DFT results

the gas-phase dissociative electron attachment e⁻ + Mg(OAc) → Mg + OAc⁻ by B2GP-PLYP-D3(BJ)//ωB97X-D3(BJ) (remark: not checked against measurements) -> thermochemical threshold at 0 K 0.47 eV
otherwise hydrogen-covered silicon (110) face, band of the Si-H stretch of SiH bonded to three Si (2 modes per cell) at the reacting site after the step SiH2Cl* → SiH* + HCl(g) (at two bonded surface atoms (Si-SiH2Cl and Si-H)), 1.3 nm² surface cell by DFT-PBEsol (remark: the product may have lower forms) -> avg. bond length (stretching bonds) 1.509 Å
Σ21 (4-21)[11-2] symmetric tilt grain boundary in diamond-cubic Ge by DFT (r2SCAN) (remark: not checked against measurements) -> excess energy of the grain boundary per unit area 0.660 J/m2, volume expansion per unit grain boundary area 0.24 Å
bare W(110) against amorphous Si3N4 having 4.3 NH2 and 4.3 NH sites per nm², initial uptake of Mo(CO)6 after the inhibitor benzaldehyde (100 Pa; a layer with a one-molecule gap in each cell wherever it stays), precursor pressure at the surface 10 Pa by transition-state theory on r2SCAN+rVV10 (no better than guessing on published processes) (remark: this method missed its lab check on sticking probabilities; first steps on ideal surfaces, not a film's selectivity; one patch of a glass that a learned potential made; the slab has a lower form; this approach missed its lab check on selectivity; uptake on W(110) may be too high) -> lg of the substrate-to-substrate uptake rate ratio, W(110) divided by Si3N4, T = 150 °C 11.8, lg of the substrate-to-substrate uptake rate ratio, W(110) divided by Si3N4, T = 250 °C 10.3, lg of the substrate-to-substrate uptake rate ratio, W(110) divided by Si3N4, T = 350 °C 9.3